DFT results

## monoclinic HfZrNiS$_4$ [Cm, monoclinic]
AM05+U results
mixing energy relative to Zr$_2$NiS$_4$ and Hf$_2$NiS$_4$ in the Cm structure: 3.976 meV/atom